Computed values

compound, space group, theory, remark, heat of formation [eV/atom]
NbReS2Se2, P-6m2, DFT-LDA, -, -0.68
NbPtNi, No. 44, PET-OMat-S (machine-learned potential), -, -0.49
Mn6GaSnC2, No. 123, WC, doubtful: it includes the strain energy of another functional's geometry, -0.11
SnTi3Se8, No. 81, BLYP, doubtful: it relaxed to a cell whose proportions differ from the given one's by over 8%, -0.85
TaNb2MoC3, No. 160, BLYP, doubtful: it includes the strain energy of another functional's geometry, -0.55
SnSi4C3Ge2, No. 160, r2SCAN meta-GGA, doubtful: it includes the strain energy of another functional's geometry, 0.33
MnPtNi6, Fm-3m, DFT (PBEsol), -, -0.08
Ag2HgSi, No. 216, DFT (PBEsol), -, 0.29